Calculated properties

formula  symmetry  method  volume per atom [Å³ per atom]
Al2Ni4ZrHf  P-6m2  PET-OMat-S (machine-learned potential)  14.5
Au3B2  R-3c  PET-OMAD-S (machine-learned potential)  13.4